Calculated properties

Mn$_2$SnF$_6$ (manganese tin fluoride) (space group #12) by r2SCAN+U => mean Bader effective charge Q$_B$ of Mn 1.65 e, mean Bader effective charge Q$_B$ of Sn 1.69 e, mean Bader effective charge Q$_B$ of F -0.83 e
ZnGa4Al5 (space group Pmmm) by r2SCAN => mean Bader effective charge Q$_B$ of Zn -0.51 e, mean Bader effective charge Q$_B$ of Ga -0.53 e, mean Bader effective charge Q$_B$ of Al 0.53 e
intermetallic Ba$_3$Ni$_4$Ga$_2$ (space group #12) by r2SCAN => mean Bader effective charge Q$_B$ of Ba 1.09 e, mean Bader effective charge Q$_B$ of Ni -0.68 e, mean Bader effective charge Q$_B$ of Ga -0.27 e
ThGeS (space group I4/mmm) by r2SCAN => mean Bader effective charge Q$_B$ of Th 2.01 e, mean Bader effective charge Q$_B$ of Ge -0.71 e, mean Bader effective charge Q$_B$ of S -1.31 e